{"formula": "BiOsO4 (bismuth osmium oxide)", "sg": "C2/c", "xc": "HSE", "calculated band-gap energy [eV]": 1.44}